[r2SCAN+rVV10] trigonal GaSi2Se in P3m1: lattice thermal conductivity in r2SCAN with dispersion forces at 300 K in the best direction = 32.6 W/(m K)
[r2SCAN+D4] hexagonal W2SeS3 in P-6m2: lattice thermal conductivity in r2SCAN with dispersion forces at 300 K in the best direction = 150.4 W/(m K)
[r2SCAN+rVV10] monoclinic GeNb2Te4 in P21/c, temperature: 300: lattice thermal conductivity in r2SCAN with dispersion forces at 300 K in the best direction = 13.5 W/(m K), mean lattice thermal conductivity with one isotope of each element at 300 K by the Boltzmann equation in r2SCAN = 9.46 W/(m K), share of the heat-carrying phonons' scattering that is by four-phonon collisions at 300 K by the Boltzmann equation in r2SCAN = 3.0 %, free path beyond which half of the heat is carried at 300 K by the Boltzmann equation in r2SCAN = 86.7 nm, lattice thermal conductivity along a at 300 K by the Boltzmann equation in r2SCAN = 13.51 W/(m K), lattice thermal conductivity along b at 300 K by the Boltzmann equation in r2SCAN = 12.98 W/(m K)
[r2SCAN+rVV10] rhombohedral LuOBr in R-3m, temperature: 300: lattice thermal conductivity in r2SCAN with dispersion forces at 300 K in the best direction = 16.7 W/(m K), mean lattice thermal conductivity with one isotope of each element at 300 K by the Boltzmann equation in r2SCAN = 11.88 W/(m K), share of the heat-carrying phonons' scattering that is by four-phonon collisions at 300 K by the Boltzmann equation in r2SCAN = 7.0 %, free path beyond which half of the heat is carried at 300 K by the Boltzmann equation in r2SCAN = 42.1 nm, lattice thermal conductivity along a at 300 K by the Boltzmann equation in r2SCAN = 16.73 W/(m K), lattice thermal conductivity along b at 300 K by the Boltzmann equation in r2SCAN = 16.73 W/(m K)
[r2SCAN+rVV10] monoclinic Mo2SiSe2S4 in P21/m: lattice thermal conductivity in r2SCAN with dispersion forces at 300 K in the best direction = 52.3 W/(m K)